Simulation summary

Within r2SCAN, amorphous Ta0.5Y0.5O1.22N0.52 on GaN (remark: a learned potential made the glass) is found to have a mass density of the insulator of 6.876 g/cc and an insulator ε_∞ of 4.830.

Within r2SCAN, amorphous Al2Si2O7 on InGaAs2 (remark: a learned potential made the glass; this method failed its lab check) is found to have a mass density of the insulator of 2.375 g/cc and an insulator ε_∞ of 2.264.

Within r2SCAN, the a-HfTiO4/InAlAs2 insulator-semiconductor interface (remark: a learned potential made the glass; this method failed its lab check) is found to have a mass density of the insulator of 6.182 g/cc and an insulator ε_∞ of 4.397.

Within r2SCAN, amorphous Al0.5Si0.5N1.17 on GaN (remark: a learned potential made the glass) is found to have a mass density of the insulator of 2.800 g/cc and an insulator ε_∞ of 3.955.

the a-Ga0.6Ca0.4O1.11N0.12/GaN insulator-semiconductor interface was studied in r2SCAN (remark: a learned potential made the glass), where its mass density of the insulator equals 4.041 g/cc and its insulator ε_∞ equals 3.383.

Within r2SCAN, the a-La0.8Ta0.2O1.7/Si insulator-semiconductor interface (remark: a learned potential made the glass; this method failed its lab check) is found to have a mass density of the insulator of 6.634 g/cc and an insulator ε_∞ of 4.224.

Within r2SCAN, amorphous P0.8Sc0.2O2.3 on InP (remark: a learned potential made the glass; this method failed its lab check) is found to have a mass density of the insulator of 2.219 g/cc and an insulator ε_∞ of 2.248.

the a-Dy2Si2O7/GaN insulator-semiconductor interface was studied in r2SCAN (remark: a learned potential made the glass), where its mass density of the insulator equals 5.435 g/cc and its insulator ε_∞ equals 2.987.